With DFT (r2SCAN), we obtain for Ge2Si7C3 (space group Cm) a length of lattice vector a of 13.21 Å, a lattice parameter b of 3.447 Å, a c of 8.238 Å, a D_calc of 3.469 g/cm^3, an average distance from each atom to its closest neighbor of 2.033 Å and a β (conventional cell) of 105.2 degrees. With DFT (r2SCAN), we obtain for Ni substituting for Sn (Ni_Sn) in cadmium tin diphosphide chalcopyrite (on 1 of 8 sublattice sites) a length of lattice vector a of 5.904 Å, a c of 11.34 Å, a doped-site bond distance d_avg, averaged over the 4 nearest neighbours of 2.196 Å and a ΔV_atom/V_atom of -3.203 %. With DFT (r2SCAN), we obtain for Pd substituting for Sn (Pd_Sn) in stannite copper cadmium tin sulphide (space group I-42m) (on 1 of 4 sublattice sites) a length of lattice vector a of 5.575 Å, a c of 10.74 Å, a doped-site bond distance d_avg, averaged over the 4 nearest neighbours of 2.344 Å and a ΔV_atom/V_atom of -1.577 %. With DFT (r2SCAN), we obtain for Y substituting for Sc (site 2 of 2) in Sc2TaNbO8 (space group P2) (1 in 4) a length of lattice vector a of 4.893 Å, a lattice parameter b of 5.700 Å, a c of 5.154 Å, a doped-site bond distance d_avg, averaged over the 6 nearest neighbours of 2.246 Å and a ΔV_atom/V_atom of 2.239 %. Calculations on B substituting for Zn in zinc-blende ZnS (1 in 27) with DFT (r2SCAN) yield a length of lattice vector a of 5.369 Å, a doped-site bond distance d_avg, averaged over the 4 nearest neighbours of 2.008 Å and a ΔV_atom/V_atom of -1.147 %. With DFT-PBEsol, we obtain for Li substituting for Ni (Li_Ni) (next to 3 Fe, 6 Ni and 3 Pd) in Fe-Co-Pd-Ni compound Fe2CoPd3Ni2 (space group R3m) (Li doping level: 12.5%) a length of lattice vector a of 2.621 Å, a c of 50.26 Å, a doped-site bond distance d_avg, averaged over the 12 nearest neighbours of 2.583 Å and a ΔV_atom/V_atom of 0.239 %. With r2SCAN+D3(BJ), we obtain for Cl substituting for Se (Cl_Se) (next to 3 Pt) in Pt3 S4 Se4 Sn1 (space group P-3m1) (Cl doping level: 6.25%) a length of lattice vector a of 3.655 Å, a c of 21.73 Å, a doped-site bond distance d_avg, averaged over the 3 nearest neighbours of 2.538 Å and a ΔV_atom/V_atom of 0.295 %. With DFT-PBEsol, we obtain for TaMo2CrN2 (space group P4mm) a length of lattice vector a of 3.028 Å and a c of 7.568 Å.